{"formula": "SZr3", "sg": "Cmcm", "xc": "r²SCAN", "bulk modulus K [GPa]": 123}
{"formula": "MgRu2Y2", "sg": "Immm", "xc": "r²SCAN", "net magnetic moment μ [μ_B/atom]": 0.00}
{"formula": "FeLaZn11", "sg": "C2/m", "xc": "r²SCAN", "ωp [eV]": 2.89, "r.m.s. Fermi speed [×10⁵ m/s]": 4.10, "resistivity–mean free path product (ρλ) [×10⁻¹⁶ Ω m²]": 27.4, "ħω_p,min [eV]": 2.35, "largest intraband plasma frequency [eV]": 3.44, "ρ × λ (best axis) [×10⁻¹⁶ Ω m²]": 21.4}
{"formula": "Br6KPuV", "sg": "P-31c", "xc": "r²SCAN+U+rVV10", "calculated energy band gap [eV]": 1.10}
{"formula": "Ca2MgO6Po", "sg": "P2_1/c", "xc": "r²SCAN", "Bader volume averaged over Ca sites [Å3]": 11.7, "Bader volume averaged over Mg sites [Å3]": 4.7, "Bader volume averaged over Po sites [Å3]": 11.3, "Bader volume averaged over O sites [Å3]": 14.2}
{"formula": "beta-SrSi2", "sg": "I41/amd", "xc": "r²SCAN", "resistivity–mean free path product along the worst axis [×10⁻¹⁶ Ω m²]": 35.1}
{"formula": "BrHKORb", "sg": "P2_1/m", "xc": "r²SCAN+rVV10", "formation energy per atom [eV atom⁻¹]": -1.67}
{"formula": "BaF12Ta2", "sg": "P1", "xc": "r²SCAN", "C24 [GPa]": 3.4, "C25 [GPa]": 2.9, "C26 [GPa]": 1.4, "C34 [GPa]": 2.3, "C35 [GPa]": 6.0, "C36 [GPa]": -3.0}
{"formula": "CaIn2SnTe4", "sg": "P2/m", "xc": "r²SCAN+rVV10", "occupation n_5s per In atom": 1.5, "occupied In 5s band centre relative to EF [eV]": -4.42, "occupation n_5p per In atom": 1.5, "occupation n_5s per Sn atom": 1.8, "occupied Sn 5s band centre relative to EF [eV]": -6.30, "occupation n_5p per Sn atom": 2.0}
{"formula": "BaLiN3Np", "sg": "Cmcm", "xc": "r²SCAN", "electric field gradient Vzz at Li [×10²¹ V/m²]": 0.115, "quadrupole asymmetry parameter for lithium": 0.30, "abs(CQ) for Li [MHz]": 0.111, "highest pure quadrupole resonance frequency of lithium [MHz]": 0.056, "electric field gradient Vzz at Ba [×10²¹ V/m²]": 18.1, "quadrupole asymmetry parameter for barium": 0.16}
{"formula": "Y2ZrNbN4", "sg": "P2/m", "xc": "r²SCAN", "volume-normalised absorption cross-section of a small spherical particle in water over 400–700 nm [μm²/μm³]": 42, "volume-normalised absorption cross-section of a small spherical particle in water over 700–1350 nm [μm²/μm³]": 5.0}
{"formula": "Li8CuN3", "sg": "C2/m", "xc": "r²SCAN+SOC", "spin splitting of the valence band [meV]": 0.00, "spin-splitting coefficient αVB [eV Å]": 0.00, "magnitude of the conduction-band spin splitting [meV]": 0.00, "linear spin-splitting coefficient of the conduction band [eV Å]": 0.00}
{"formula": "Cl8FeNa6", "sg": "Fm-3m", "xc": "HSE", "calculated energy band gap [eV]": 3.96}
{"formula": "C20H32CoN10O8", "sg": "P-1", "xc": "r²SCAN+rVV10", "formation energy per atom [eV atom⁻¹]": -0.23}
{"formula": "Al3Ca3IrSi2", "sg": "P-62m", "xc": "r²SCAN", "interband imaginary permittivity ε″ at 0.5 eV": 10, "interband imaginary permittivity ε″ at 0.75 eV": 12, "interband imaginary permittivity ε″ at 1 eV": 16, "interband imaginary permittivity ε″ at 1.25 eV": 19, "interband imaginary permittivity ε″ at 1.5 eV": 20, "interband imaginary permittivity ε″ at 2 eV": 18}
{"formula": "Mn2FeAuN", "sg": "P4/mmm", "xc": "r²SCAN", "occupation n_2p per N atom": 4.4, "occupied N 2p band centre relative to EF [eV]": -6.06}